Calculated properties

compound  space group  case  functional  remark  result
hexagonal WNi2  No. 191  (10-10) slab, 10.5 Å film  DFT-HSE06  -  density of states N(E) averaged over approximately E_F ± 0.2 eV 0.695 states/eV per atom
SnSeTe  C2/m  (100) surface, 17.5 Å film  optB86b-vdW  -  density of states N(E) averaged over approximately E_F ± 0.2 eV 0.390 states/eV per atom
tetragonal IrAl3  No. 136  (100) slab, 16.3 Å film  DFT-HSE06  -  density of states N(E) averaged over approximately E_F ± 0.2 eV 0.267 states/eV per atom
Y2Ni2Ga  Immm  (010) surface, 10.6 Å film  DFT-PBEsol  -  density of states N(E) averaged over approximately E_F ± 0.2 eV 0.846 states/eV per atom
cubic IrRhAl2  No. 225  (110) slab, 6.3 Å film  BEEF-vdW  doubtful  density of states N(E) averaged over approximately E_F ± 0.2 eV 0.468 states/eV per atom
tetragonal BaSrBiF2  No. 107  -  DFT (LDA)  -  density of states N(E) averaged over approximately E_F ± 0.2 eV 0.168 states/eV per atom
rhombohedral CrIr2Pd  No. 166  -  MS-B86bl  -  density of states N(E) averaged over approximately E_F ± 0.2 eV 0.848 states/eV per atom; average Fermi velocity 4.977 10⁵ m/s
AgIn5  P4/mmm  (110) surface, 6.9 Å film  DFT-HSE06  doubtful  density of states N(E) averaged over approximately E_F ± 0.2 eV 0.265 states/eV per atom